Computed values

TlSbF6 (space group C2/m) by DFT (PBEsol) -> ⟨d⟩ from the Tl site to its 6 NNs 2.758 Å
Sc6Tl2InS3 (space group C2/m) by DFT (r2SCAN) -> ⟨d⟩ from the Tl site to its 6 NNs 3.079 Å
TlAlS2 (space group C2/c) by DFT (r2SCAN) -> ⟨d⟩ from the Tl site to its 6 NNs 3.192 Å